{"formula": "the gas-phase abstraction Ir(Me-amd)(CO)2 + H → Ir(CH3NC(CH2)NCH3)(CO)2 + H2", "case": "Me-amd: N,N'-dimethylacetamidinate", "xc": "PW6B95-D3(BJ)//ωB97X-D3(BJ)", "remark": "the same calculation in ωB97M-V missed its lab check on transition metals' reaction enthalpies", "enthalpy change of the reaction at 298 K [kJ/mol]": -37.2}
{"formula": "β-Si₃N₄(0001) with a NH₂ coverage of 6.0 nm⁻² and a NH coverage of 6.0 nm⁻²", "case": "etch step (*N)2(*NH)Si(NH2) + HF(g) + H2O(g) → (*N)2(*NH)SiF + H2O(g) + NH3(g) (HF replacing NH2, with H2O as the proton's relay), 1.50 nm² cell", "xc": "RPBE//r2SCAN+rVV10", "remark": "not checked against measurements", "co-adsorption energy of both molecules before reaction (negative if bound) [eV]": -0.67, "reaction energy from the separated reactants to the separated products [eV]": -1.14, "ΔE_rxn (separated reactants → adsorbed products, before desorption) [eV]": -1.39, "energy required to desorb both product molecules into the gas phase [eV]": 0.24}
{"formula": "amorphous InGaZnO_x (In/Ga/Zn molar ratio 2/1/2)", "case": "Ga atom (with a share of the trapped electrons; neighbours O at 1.91, 1.96 and 2.01 Å; nearest metal In at 2.78 Å; 1.56 Å from the defect) at an O vacancy with one H 2.2 Å away (charge -1; as H on metal; the missing O was bonded to 3 In and 1 Ga; the metals nearest to the vacant site are Ga at 1.6 Å, In at 2.2 Å, In at 2.5 Å, In at 2.5 Å and Ga at 3.4 Å)", "xc": "LAK ΔSCF on r2SCAN geometries", "remark": "not checked against measurements; a learned potential made the glass; it may ionize in a larger cell; metals trap two of the electrons, and in HSE06 such forms are almost never as stable as charge +1; without the cell's charged background, about 0.2 eV higher per unit of positive charge", "Ga 2p binding energy relative to the average for gallium in the defect-free film [eV]": -0.44}
{"formula": "bare Ge(100), with buckled dimers (p(2×2))", "case": "C atom (bonded to 3 H and C) of intact adsorbed BuSH, coverage 0.78 per nm²", "xc": "r2SCAN ΔSCF on r2SCAN+rVV10 geometries", "remark": "not checked against measurements", "core-level C 1s binding-energy shift (relative to C bonded to 3 H and C in gaseous BuSH) [eV]": -1.03, "initial-state part of the C 1s shift (relative to C bonded to 3 H and C in gaseous BuSH) [eV]": 0.73, "final-state (screening) part of the C 1s shift (relative to C bonded to 3 H and C in gaseous BuSH) [eV]": -1.76}